Computed values

When monoclinic Ga₂AlInO₆ (Cm, monoclinic) is calculated with SevenNet-l3i5 (machine-learned potential), the modulus of rigidity (Hill average) is 60.85 GPa, the VRH Young's modulus is 160.3 GPa, the maximum zone-centre vibrational frequency of the computational cell is 710.1 1/cm, the ΔH_mix relative to GaAlO₃ (Cm) and GaInO₃ (Cm) is -18.05 meV atom⁻¹, the Hill-averaged Poisson ratio is 0.317 and the longitudinal wave speed cL in a polycrystal is 6.478 km s⁻¹.
We ran PET-OMAD-S (machine-learned potential) on monoclinic Sc₂Nb₂BC (Cm, monoclinic) and found that its modulus of rigidity (Hill average) is 38.58 GPa, its VRH Young's modulus is 102.7 GPa and its Hill-averaged Poisson ratio is 0.331.
We ran MACE-MPA-0 (machine-learned potential) on tetragonal RuRhCo₂ (P4/mmm, tetragonal) and found that its modulus of rigidity (Hill average) is 124.1 GPa, its VRH Young's modulus is 316.0 GPa, its single-crystal elastic constant C11 is 416.1 GPa, its single-crystal elastic constant C12 is 110.5 GPa, its single-crystal elastic constant C13 is 178.8 GPa and its single-crystal elastic constant C33 is 319.7 GPa.
When orthorhombic Na₃PN₂O₆ (Imm2, orthorhombic) is calculated with DFT-PBEsol, the modulus of rigidity (Hill average) is 10.43 GPa, the VRH Young's modulus is 27.50 GPa, the maximum zone-centre vibrational frequency of the computational cell is 1321 1/cm, the ΔH_mix relative to NaNO₂ (Imm2) and NaPO₂ (Imm2) is 7.039 meV atom⁻¹, the Hill-averaged Poisson ratio is 0.319 and the longitudinal wave speed cL in a polycrystal is 4.227 km s⁻¹.
When tetragonal BeTiNi₂ (P4/mmm, tetragonal) is calculated with PET-OMat-S (machine-learned potential), the modulus of rigidity (Hill average) is 71.18 GPa, the VRH Young's modulus is 186.4 GPa, the single-crystal elastic constant C11 is 216.6 GPa, the single-crystal elastic constant C12 is 132.2 GPa, the single-crystal elastic constant C13 is 128.2 GPa and the single-crystal elastic constant C33 is 261.9 GPa.
When rhombohedral Mg₆Sb₃As (R-3m, rhombohedral) is calculated with DFT-PBEsol, the modulus of rigidity (Hill average) is 24.14 GPa, the VRH Young's modulus is 61.07 GPa, the maximum zone-centre vibrational frequency of the computational cell is 315.7 1/cm, the Hill-averaged Poisson ratio is 0.265, the longitudinal wave speed cL in a polycrystal is 4.606 km s⁻¹ and the isotropic aggregate VS is 2.604 km s⁻¹.
When trigonal InGaSeTe (P3m1, trigonal) is calculated with MACE-MPA-0+D3(BJ) (machine-learned potential), the modulus of rigidity (Hill average) is 14.72 GPa, the VRH Young's modulus is 37.88 GPa, the single-crystal elastic constant C11 is 63.19 GPa, the single-crystal elastic constant C12 is 21.90 GPa, the single-crystal elastic constant C13 is 13.67 GPa and the single-crystal elastic constant C33 is 46.19 GPa.
When SrZrAg2Ga2 (Imm2) is calculated with MACE-MPA-0 (machine-learned potential), the modulus of rigidity (Hill average) is 33.36 GPa and the VRH Young's modulus is 85.31 GPa.
When triclinic SiGe₃N₄O₂ (P1, triclinic) is calculated with SevenNet-0 (machine-learned potential), the modulus of rigidity (Hill average) is 59.98 GPa, the VRH Young's modulus is 145.3 GPa, the maximum zone-centre vibrational frequency of the computational cell is 924.9 1/cm, the ΔH_mix relative to Ge₂N₂O (Cmc21) and Si₂N₂O (Cmc21) is 2.103 meV atom⁻¹, the Hill-averaged Poisson ratio is 0.211 and the longitudinal wave speed cL in a polycrystal is 6.364 km s⁻¹.
When orthorhombic SnGeO₄ (Cmmm, orthorhombic) is calculated with DFT-r2SCAN, the modulus of rigidity (Hill average) is 118.0 GPa and the VRH Young's modulus is 302.3 GPa.
We ran DFT-PBEsol on orthorhombic GaAlAsSb (Pmm2, orthorhombic) and found that its modulus of rigidity (Hill average) is 34.27 GPa and its VRH Young's modulus is 86.46 GPa.
We ran PET-OMat-S (machine-learned potential) on monoclinic CdHgZnS₃ (Cm, monoclinic) and found that its modulus of rigidity (Hill average) is 21.44 GPa, its VRH Young's modulus is 57.09 GPa, its Hill-averaged Poisson ratio is 0.332, its longitudinal wave speed cL in a polycrystal is 3.962 km s⁻¹, its isotropic aggregate VS is 1.989 km s⁻¹ and its elastic-constant Debye temperature TD is 229.5 K.
We ran DFT-PBEsol on tetragonal CdHfAs₂O₈ (I-4m2, tetragonal) and found that its modulus of rigidity (Hill average) is 61.47 GPa, its VRH Young's modulus is 163.5 GPa, its single-crystal elastic constant C11 is 258.1 GPa, its single-crystal elastic constant C12 is 63.97 GPa and its single-crystal elastic constant C13 is 118.2 GPa.
We ran DFT-PBEsol on orthorhombic Ga₂Al₂Sb₃As (Fmm2, orthorhombic) and found that its modulus of rigidity (Hill average) is 32.15 GPa, its VRH Young's modulus is 81.15 GPa, its maximum zone-centre vibrational frequency of the computational cell is 339.1 1/cm and its ΔH_mix relative to GaAlSb₂ (P-4m2) and GaAlAs₂ (P-4m2) is 13.47 meV atom⁻¹.
When orthorhombic Ga₄ScAl₃P₈ (Fmm2, orthorhombic) is calculated with PET-MAD-S 1.6 (machine-learned potential), the modulus of rigidity (Hill average) is 35.22 GPa, the VRH Young's modulus is 91.81 GPa, the maximum zone-centre vibrational frequency of the computational cell is 449.4 1/cm, the ΔH_mix relative to GaAlP₂ (P-4m2) and GaScP₂ (P-4m2) is 22.70 meV atom⁻¹, the Hill-averaged Poisson ratio is 0.303 and the longitudinal wave speed cL in a polycrystal is 6.240 km s⁻¹.
When monoclinic Bi₂GaSbTe₆ (Cm, monoclinic) is calculated with MACE-MPA-0 (machine-learned potential), the modulus of rigidity (Hill average) is 7.38 GPa, the VRH Young's modulus is 19.83 GPa, the maximum zone-centre vibrational frequency of the computational cell is 139.0 1/cm, the Hill-averaged Poisson ratio is 0.343, the longitudinal wave speed cL in a polycrystal is 2.143 km s⁻¹ and the isotropic aggregate VS is 1.047 km s⁻¹.
When CdMgSe2 (Pmc21) is calculated with PET-OMat-S (machine-learned potential), the modulus of rigidity (Hill average) is 15.55 GPa, the VRH Young's modulus is 41.69 GPa, the Hill-averaged Poisson ratio is 0.341, the longitudinal wave speed cL in a polycrystal is 3.865 km s⁻¹, the isotropic aggregate VS is 1.899 km s⁻¹ and the elastic-constant Debye temperature TD is 208.1 K.
When tetragonal RbK₂AuO (P4/mmm, tetragonal) is calculated with DFT-PBEsol, the modulus of rigidity (Hill average) is 11.92 GPa, the VRH Young's modulus is 29.98 GPa, the maximum zone-centre vibrational frequency of the computational cell is 238.7 1/cm, the Hill-averaged Poisson ratio is 0.258, the longitudinal wave speed cL in a polycrystal is 2.931 km s⁻¹ and the isotropic aggregate VS is 1.674 km s⁻¹.
We ran MACE-MPA-0 (machine-learned potential) on tetragonal CeNi₂GaAs (I4mm, tetragonal) and found that its modulus of rigidity (Hill average) is 33.60 GPa, its VRH Young's modulus is 90.43 GPa, its single-crystal elastic constant C11 is 147.0 GPa, its single-crystal elastic constant C12 is 59.84 GPa, its single-crystal elastic constant C13 is 80.99 GPa and its single-crystal elastic constant C33 is 142.4 GPa.
When trigonal MnFe₅ (P-3m1, trigonal) is calculated with MEAM (force field), the modulus of rigidity (Hill average) is 83.74 GPa, the VRH Young's modulus is 214.3 GPa, the single-crystal elastic constant C11 is 287.9 GPa, the single-crystal elastic constant C12 is 101.7 GPa, the single-crystal elastic constant C13 is 87.97 GPa and the single-crystal elastic constant C33 is 326.0 GPa.
We ran DFT-PBEsol on In5Al3As2Sb6 (Pm) (remark: doubtful) and found that its modulus of rigidity (Hill average) is 23.42 GPa, its VRH Young's modulus is 60.28 GPa, its Hill-averaged Poisson ratio is 0.287, its Vickers hardness HV from an empirical formula is 3.537 GPa, its longitudinal wave speed cL in a polycrystal is 3.887 km s⁻¹ and its isotropic aggregate VS is 2.126 km s⁻¹.
We ran SevenNet-0 (machine-learned potential) on cubic Cs₄SnPb₃F₁₂ (Im-3m, cubic) and found that its modulus of rigidity (Hill average) is 15.68 GPa, its VRH Young's modulus is 41.60 GPa, its maximum zone-centre vibrational frequency of the computational cell is 375.4 1/cm, its Hill-averaged Poisson ratio is 0.327, its longitudinal wave speed cL in a polycrystal is 3.370 km s⁻¹ and its isotropic aggregate VS is 1.710 km s⁻¹.
We ran MACE-MPA-0 (machine-learned potential) on MgZn4S5 (I-4) and found that its modulus of rigidity (Hill average) is 27.32 GPa, its VRH Young's modulus is 72.22 GPa, its single-crystal elastic constant C11 is 96.71 GPa, its single-crystal elastic constant C12 is 48.17 GPa, its single-crystal elastic constant C13 is 57.65 GPa and its single-crystal elastic constant C33 is 87.86 GPa.
We ran MACE-MPA-0 (machine-learned potential) on orthorhombic In₃GaN₂As₂ (Cmm2, orthorhombic) and found that its modulus of rigidity (Hill average) is 23.15 GPa and its VRH Young's modulus is 63.13 GPa.
We ran PET-MAD-S 1.6 (machine-learned potential) on monoclinic Ga₂AlPAs₂ (Pm, monoclinic) and found that its modulus of rigidity (Hill average) is 42.67 GPa and its VRH Young's modulus is 106.1 GPa.
We ran PET-OMat-S+D3(BJ) (machine-learned potential) on monoclinic Sn₂GeSSe₅ (Cm, monoclinic) and found that its modulus of rigidity (Hill average) is 16.10 GPa, its VRH Young's modulus is 41.73 GPa and its Hill-averaged Poisson ratio is 0.296.
When ZrGeSi4N8 (Pm) is calculated with PET-OMAD-S (machine-learned potential), the modulus of rigidity (Hill average) is 59.54 GPa, the VRH Young's modulus is 162.0 GPa, the maximum zone-centre vibrational frequency of the computational cell is 1019 1/cm, the Hill-averaged Poisson ratio is 0.361, the longitudinal wave speed cL in a polycrystal is 8.389 km s⁻¹ and the isotropic aggregate VS is 3.915 km s⁻¹.
When tetragonal CuAgIn₂Se₄ (I-4, tetragonal) is calculated with PET-OMAD-S (machine-learned potential), the modulus of rigidity (Hill average) is 15.63 GPa, the VRH Young's modulus is 42.90 GPa, the ΔH_mix relative to CuInSe₂ (I-42d) and AgInSe₂ (I-42d) is 3.857 meV atom⁻¹, the Hill-averaged Poisson ratio is 0.372, the longitudinal wave speed cL in a polycrystal is 3.639 km s⁻¹ and the isotropic aggregate VS is 1.641 km s⁻¹.
We ran MACE-MPA-0+D3(BJ) (machine-learned potential) on monoclinic Al₂PAs (Cm, monoclinic) and found that its modulus of rigidity (Hill average) is 39.53 GPa, its VRH Young's modulus is 104.3 GPa, its Hill-averaged Poisson ratio is 0.320 and its Vickers hardness HV from an empirical formula is 5.969 GPa.
We ran PET-OMat-S (machine-learned potential) on YPtCd (I4mm) and found that its modulus of rigidity (Hill average) is 29.75 GPa, its VRH Young's modulus is 79.86 GPa, its single-crystal elastic constant C11 is 116.5 GPa, its single-crystal elastic constant C12 is 78.99 GPa, its single-crystal elastic constant C13 is 62.37 GPa and its single-crystal elastic constant C33 is 119.2 GPa.
We ran PET-MAD-S 1.6 (machine-learned potential) on orthorhombic SnCSi₂₂ (Amm2, orthorhombic) and found that its modulus of rigidity (Hill average) is 57.72 GPa, its VRH Young's modulus is 142.4 GPa, its maximum zone-centre vibrational frequency of the computational cell is 615.2 1/cm, its ΔH_mix relative to SnSi₁₁ (Pmm2) and CSi₁₁ (Pmm2) is 4.936 meV atom⁻¹, its Hill-averaged Poisson ratio is 0.233 and its Vickers hardness HV from an empirical formula is 8.716 GPa.
When CuPt-ordered InGaP₂ (R3m, rhombohedral) is calculated with DFT-PBE, the modulus of rigidity (Hill average) is 38.32 GPa, the VRH Young's modulus is 96.27 GPa, the single-crystal elastic constant C11 is 120.7 GPa, the single-crystal elastic constant C12 is 39.15 GPa, the single-crystal elastic constant C13 is 34.02 GPa and the single-crystal elastic constant C33 is 137.1 GPa.